First-principles data

MoTiSeTe3 (C2/m, #12), freestanding sheet, 1-layer
functional: HSE
calculated band gap: 0.0 eV

CdBeSe2(010) (Pmc2_1, #26), t_film = 13.9 Å
functional: HSE
calculated band gap: 2.7 eV

Rb2UO4 (I4/mmm), (100) surface, 10.8 Å film
functional: GGA-PBEsol
calculated band gap: 0.8 eV

SnAgPd2(110) (Fm-3m, #225), t_film = 4.5 Å
functional: r2SCAN+SOC
calculated band gap: 0.0 eV

ordered Sb2Se0.5Te2.5(010) (Imm2, #44), t_film = 12.3 Å
functional: SG4
remark: doubtful: the gap is so narrow that the bands may be crossed or inverted
calculated band gap: 0.0 eV

SnGe2(001) (I4_1/amd, #141), H-terminated 13.5 Å slab
functional: HISS
calculated band gap: 1.1 eV

ScRbGeBr6 (P312, #149)
functional: TASK
calculated band gap: 3.4 eV

Ni3Co3FeMn (C2/m, #12)
functional: HSE
calculated band gap: 0.0 eV

Zn2Ag2SrBa(11-20) (P-3m1, #164), t_film = 9.2 Å
functional: MS1
calculated band gap: 0.0 eV

AuBa2P (R-3m, #166)
functional: HSEsol+SOC
calculated band gap: 1.1 eV

Sn6Fe4Y (I-42m, #121)
functional: PBEsol+DMFT
calculated band gap: 0.0 eV

Ba2Ti3Se8 (C2/m), (110) surface, 19.8 Å film
functional: sX-LDA
calculated band gap: 1.4 eV